Task: estimate the DFT (LDA) result for the (11-20) surface of In2Ga2AlP5 (R3m) (7.9 Å film) (remark: doubtful: it includes the strain energy of another functional's geometry).
Answer: surface formation energy 0.84 J m⁻²

Q: What does MACE-MPA-0 (machine-learned potential) give for the (110) face of Li₂AgSn (Fm3̄m) (8.9 Å thin film)?
A: The surface formation energy is 0.54 J m⁻².

Q: What does MACE-MPA-0 (machine-learned potential) give for the (001) surface of MoGe2 (Pnma) (17.1 Å film)?
A: The surface formation energy is 1.96 J m⁻².

Q: What does DFT (LDA) give for the (100) face of monoclinic InGaO₃ (C2/m) (19.1 Å thin film) (remark: doubtful: it includes the strain energy of another functional's geometry)?
A: The surface formation energy is 0.66 J m⁻².

Task: estimate the CHGNet 0.3.0 (machine-learned potential) result for the (110) face of cubic InP (F4̄3m) (10.5 Å thin film).
Answer: surface formation energy 0.20 J m⁻²
In the lab, it shows a surface energy of 0.86 J/m² (single crystal, (110) face, indentation bend fracture).

Q: What does DFT-PBEsol give for the (010) face of ordered W₀.₂Mo₀.₈ (Fmmm) (8.9 Å thin film)?
A: The surface formation energy is 3.21 J m⁻².

Q: What does WC give for the (112̄0) face of ZnAl (R3̄m) (5.7 Å thin film) (remark: doubtful: it includes the strain energy of another functional's geometry)?
A: The surface formation energy is 1.16 J m⁻².

Q: What does DFT-PBEsol give for the (110) face of bcc Mo (20.1 Å thin film) (remark: doubtful: it includes the strain energy of another functional's geometry)?
A: The surface formation energy is 3.21 J m⁻².
In the lab, Mo (Im-3m) shows a mean surface energy of 1.96 J/m² (at melting point).

Task: estimate the MACE-MPA-0 (machine-learned potential) result for the (0001) face of MoPb₂ (P6₄22) (7.6 Å thin film).
Answer: surface formation energy -0.01 J m⁻²

Task: estimate the PET-MAD-S 1.6 (machine-learned potential) result for the (010) surface of Ga2AsN (Cm) (10.7 Å film).
Answer: surface formation energy 0.62 J m⁻²

Task: estimate the PET-MAD-S 1.6 (machine-learned potential) result for the (112̄0) face of wurtzite InN (P6₃mc) (5.3 Å thin film).
Answer: surface formation energy 1.54 J m⁻²

Q: What does DFT-PBE give for the (112̄0) face of ordered In₀.₅Ga₀.₅Bi (P3m1) (6.9 Å thin film) (remark: doubtful: it includes the strain energy of another functional's geometry)?
A: The surface formation energy is 0.23 J m⁻².

Q: What does DFT-PBE give for the (001) face of MoAl₁₂ (Im3̄) (11.4 Å thin film)?
A: The surface formation energy is 1.17 J m⁻².

Q: What does DFT-PBEsol give for the (001) face of Ag₂Cd (Immm) (9.0 Å thin film) (remark: doubtful: it includes the strain energy of another functional's geometry)?
A: The surface formation energy is 1.08 J m⁻².

Q: What does DFT-PBEsol give for the (100) face of BaNiS₂ (P4/nmm) (4.3 Å thin film)?
A: The surface formation energy is 0.68 J m⁻².

Q: What does DFT (LDA) give for the (010) surface of Si2GeN4 (P21/m) (5.9 Å film)?
A: The surface formation energy is 2.75 J m⁻².

Q: What does PET-OMAD-S+D3(BJ) (machine-learned potential) give for the (010) face of In₂GaAsSb₂ (Imm2) (20.2 Å thin film)?
A: The surface formation energy is 0.68 J m⁻².

Q: What does WC give for the (001) face of α-SrSi₂ (6.5 Å thin film)?
A: The surface formation energy is 0.97 J m⁻².

Q: What does DFT-PBE give for the (110) face of NbAs (I4₁md) (8.5 Å thin film) (remark: doubtful: it includes the strain energy of another functional's geometry)?
A: The surface formation energy is 1.79 J m⁻².

Task: estimate the DFT-PBE result for the (101̄0) face of VSe (P6₃/mmc) (12.7 Å thin film) (remark: doubtful: it includes the strain energy of another functional's geometry).
Answer: surface formation energy 0.74 J m⁻²

Q: What does PET-OMAD-S (machine-learned potential) give for the (110) face of NaBi (P4/mmm) (4.8 Å thin film)?
A: The surface formation energy is 0.27 J m⁻².

Q: What does rVV10 give for the (0001) face of omega-phase Zr (11.4 Å thin film) (remark: doubtful: it includes the strain energy of another functional's geometry)?
A: The surface formation energy is 2.23 J m⁻².
Experiment gives Zr (α (hcp), P63/mmc) a mean surface energy of 1.9 J/m².

Q: What does DFT-PBE give for the (112̄0) face of ordered In₀.₈Al₀.₂P₀.₂As₀.₈ (R3m) (6.4 Å thin film)?
A: The surface formation energy is 0.53 J m⁻².

Task: estimate the DFT-PBEsol result for the (110) face of body-centered cubic Au (9.3 Å thin film) (remark: doubtful: it includes the strain energy of another functional's geometry).
Answer: surface formation energy 1.13 J m⁻²
As measured, Au (fcc, Fm-3m) has a mean surface energy of 1.4 J/m² (solid surface tension).